{"compound": "Ru", "space_group": "Fm3̄m", "system": "Pt on Ru's site at the coherent twin boundary on (111)", "method": "r²SCAN", "remark": "not checked against measurements; the reference site may not be converged", "E_seg at the site nearest the fault plane, negative for binding [eV]": 0.309, "E_seg at the most stable site near the fault, negative for binding [eV]": -0.030}